Calculated properties

Compound; Symmetry; Functional; Remark; Enthalpy of formation [eV/atom]
TaNiAgAl; F-43m; HSE06; -; 0.06
In2AlBSb4; Amm2; PBEsol; -; 0.19
Cu2NBr; P-6m2; AM05; doubtful: it includes the strain energy of another functional's geometry; 0.73
Mo2Co3Ni3; P-6m2; PBEsol; -; -0.09